TM predicts that ZrTiSe4 [P2/m] (remark: doubtful: it includes the strain energy of another functional's geometry) has an energy of formation of -1.3 eV per atom.

r2SCAN predicts that hexagonal ZrHfCSe [P-6m2] has an energy of formation of -1.4 eV per atom.

PBEsol predicts that orthorhombic Ga2RuNiSc2 [Pmma] (1:1 superlattice) has an energy of formation of -0.6 eV per atom.

OFR2 predicts that orthorhombic GaAu3Te2Se2 [Fmm2] (1:1 superlattice) (remark: doubtful: it includes the strain energy of another functional's geometry) has an energy of formation of -0.1 eV per atom.

r2SCAN gives TaTiRu2 [Pmma] (1 + 1 superlattice) an energy of formation of -0.3 eV per atom.

PBEsol gives BaSrSb4 [P-1] (2 + 2 superlattice) an energy of formation of -0.7 eV per atom.

r2SCAN predicts that triclinic NbTaLu2O8 [P-1] (2:2 superlattice) has an energy of formation of -3.5 eV per atom.

SevenNet-0 (machine-learned potential) predicts that orthorhombic Co2IrNb [Ama2] has an energy of formation of -0.3 eV per atom.

revTPSS predicts that tetragonal PtPdV6 [P-4m2] (2:2 superlattice) (remark: doubtful: it includes the strain energy of another functional's geometry) has an energy of formation of -0.3 eV per atom.

BLYP predicts that Ti2CdAu [P21/m] (4 + 4 superlattice) (remark: doubtful: it includes the strain energy of another functional's geometry) has an energy of formation of -0.2 eV per atom.

PET-OMat-S (machine-learned potential) gives Ce2AgAuGe2 [P3m1] (1 + 1 superlattice) an energy of formation of -0.6 eV per atom.

rSCAN predicts that tetragonal Al2Au2Ba [P4/nmm] has an energy of formation of -0.6 eV per atom.

PBEsol gives tetragonal Cu2AuS2 [I4/mmm] an energy of formation of -0.1 eV per atom.

PBEsol gives MgLuAu2Zn2 [P-3m1] an energy of formation of -0.5 eV per atom.

r2SCAN gives orthorhombic CuCoTi [Cmcm] an energy of formation of -0.2 eV per atom.

PET-OMat-S (machine-learned potential) gives rhombohedral BiCsTe2 [R3m] an energy of formation of -0.6 eV per atom.

r2SCAN predicts that MoSi2-type AlAu2 has an energy of formation of -0.3 eV per atom. In experiments on AlAu2 (γ), the formation enthalpy is -104.7 kJ/mol.

r2SCAN gives orthorhombic MnCrP2 [Pmn21] (remark: doubtful: it includes the strain energy of another functional's geometry) an energy of formation of -0.5 eV per atom.

r2SCAN gives TaNbMn2Fe2 [Imm2] (1 + 1 superlattice) (remark: doubtful: a missing or small moment may come from starting with too little spin, or none) an energy of formation of 0.2 eV per atom.

HSE06 predicts that trigonal Ga2B2P3Sb [P3m1] (remark: doubtful: it includes the strain energy of another functional's geometry) has an energy of formation of 0.0 eV per atom.

PET-OMat-S (machine-learned potential) gives trigonal Al2AuAgS4 [P3m1] (1:1 superlattice) an energy of formation of -0.6 eV per atom.

r2SCAN predicts that WRe4Al [F-43m] has an energy of formation of 0.3 eV per atom.

WC gives orthorhombic PtNiNb [Pmmm] (1:1 superlattice) (remark: doubtful: it includes the strain energy of another functional's geometry) an energy of formation of -0.5 eV per atom.

vdW-DF-cx predicts that tetragonal Ba2KRbP2 [P-4m2] (1:1 superlattice) has an energy of formation of -0.7 eV per atom.